- amorphous indium gallium zinc oxide with an atomic ratio of In:Ga:Zn = 3:1:2, O atom (bonded to 2 Ga and 1 Zn; 2.70 Å from the defect) at an O vacancy (charge 0; the missing O was bonded to 1 In, 1 Ga and 2 Zn; nearest metals Ga at 1.7 Å, In at 1.9 Å, Zn at 2.4 Å, Zn at 2.9 Å and Zn at 2.9 Å): r2SCAN (remark: not checked against measurements; a learned potential made the glass; includes a lasting rearrangement of the glass; with the core hole its sign may differ) initial-state O 1s core-level shift (CLS) from the mean O binding energy in the defect-free film 0.38 eV, change in the atom's initial-state O 1s binding energy on introducing the defect 0.34 eV
- GdScO3 ilmenite, sp. gr. R-3, zero applied stress: HSE06 on r2SCAN+rVV10 geometries (remark: not checked against measurements; the ilmenite-type cell's phonons weren't tested; 4f levels left out) computed bandgap energy 6.04 eV
- Al_Hf–V_O pair at the 180° domain wall lying in the (010) plane of the polar o-phase (Pca2₁) of HfO2, X_2^- mode keeps its sign across the DW, polar layers unshifted, q = +1, pair at (0, 0, 0) and (-0.25, -0.25, 0.25) in the nonpolar reference cell, O_3c site, 1 pair/53 Å² of DW: r2SCAN on r2SCAN+rVV10 geometries (remark: not checked against measurements; uncorrected for its images' field, which can attract the wall) magnitude of ΔE between the domains on either side of the wall 0.141 eV
- SiH3F(a) → SiH3(a) + F(a) on the Si-terminated (112) face of the tetragonal polymorph of MoSi2: rev-vdW-DF2 F-Si separation at the saddle point for the dissociating bond 1.85 Å, magnitude of the TS imaginary frequency with the slab atoms held fixed 237 1/cm, Bader charge on the adsorbate in the transition state (net) -0.32 e, change in forward activation energy on including zero-point energy -0.03 eV
- amorphous In-Ga-Zn oxide (In:Ga:Zn = 1:2:1), O atom (bonded to 1 In and 2 Ga at 1.85 to 2.06 Å), defect-free, quenched sample 2: HSE06 on r2SCAN geometries (remark: such values missed their lab check; a learned potential made the glass) ¹⁷O quadrupole coupling constant (C_Q) 6.35 MHz
- monoclinic HfO2(-111) fluorinated to 18.3 F atoms/nm², surface O atom (bonded to 3 Hf; 3.2 Å below the adsorbate-free surface's top heavy atom) beside reacted InMe3 (split into C2H6In (on F) and CH3 (on Hf)), surface concentration Γ = 0.76 nm⁻²: r2SCAN ΔSCF on r2SCAN+rVV10 geometries (remark: its lab check passed, but had no case like this; the surface is metastable, as it has a lower form; other products may be lower) O 1s binding energy (referenced to the vacuum level of the adsorbate-free surface, calibrated to one measured line) 537.53 eV, O 1s chemical shift referenced to the substrate's own O 1s line -0.31 eV, O 1s CLS in the initial-state approximation, relative to the substrate peak -0.31 eV, final-state term of ΔE_B(O 1s) relative to the substrate peak 0.00 eV
- the gas-phase reaction AlH(CH3)Br → Al(CH3) + HBr: r2SCAN-D4//PBE0-D3(BJ) (remark: the same calculation in ωB97M-V missed its lab check) ΔH_298K of reaction 290.6 kJ/mol
- gaseous Co(dmp)2, dmp: 3-dimethylaminopropyl: ωB97M(2)//PBE0-D3(BJ) (remark: a ground state's spin is unsure) energy of the quartet relative to the doublet 56.4 kJ/mol
- anosovite-type Ta3N5, nickel substitutional on tantalum, Wyckoff position 8f, coordinated by 6 N at 2.09 Å on average: HSE06 (remark: a further charge may be stable; this method missed its lab check) upper limit of the stable charge-state range 0.00 e, lowest stable charge state -3 e
- GaP, germanium substitutional on gallium paired with a vacant gallium site, minimum-energy geometry along the jump path: r2SCAN (remark: not checked against measurements) lowest eigenvalue of the elastic dipole tensor in charge state -2, with the Fermi level at the VBM (positive for lattice expansion) -7.4 eV, middle eigenvalue of the elastic dipole tensor, charge state -2, E_F at the valence band maximum (positive for lattice expansion) -7.1 eV, largest eigenvalue of the defect force-dipole tensor at charge -2, with the Fermi level at the valence band edge (positive when the defect expands the lattice) -6.7 eV
- polar orthorhombic (Pca21) Hf0.5Zr0.5O2 with Al on 6.25% of the cation sites, Ga on 6.25% of the cation sites and compensating vacancies on 3.12% of the O sites, stress-free, one quasi-random Hf14Zr14Al2Ga2O62 cell: r2SCAN+rVV10 (remark: the polar phase is strongly distorted) ρ 7.755 g/cm^3, effective polar phonon frequency 291 1/cm
- Ru(0001) with 1 ML of H in fcc hollow sites, reaction H2 → H* + H*, 1.01 nm² periodic slab model: r2SCAN+rVV10 H-H distance at the transition state, for a bond that the reaction breaks 1.41 Å, lower bound on the imaginary frequency of the transition state 206 1/cm, zero-point vibrational energy (ZPVE) correction to the transition-state energy vs separated reactants 0.03 eV